DFT results

[SCAN] In2GaAlP3Sb (#25) (remark: doubtful: it includes the strain energy of another functional's geometry): energy of mixing from Ga3AlP3Sb and In3AlP3Sb in the Pmm2 structure = 6.674 meV/atom